Calculated properties

- single Si atom adsorbed on Pt(111): r²SCAN+rVV10 (remark: the program warned about an electronic state) distance to the nearest Pt atom (at the easiest hop's saddle) 2.26 Å, height above the clean surface's outermost atom (at the easiest hop's saddle) 1.71 Å, Bader charge (at the easiest hop's saddle) 1.21 e, magnitude of its Hirshfeld spin moment (at the easiest hop's saddle) 0.00 μB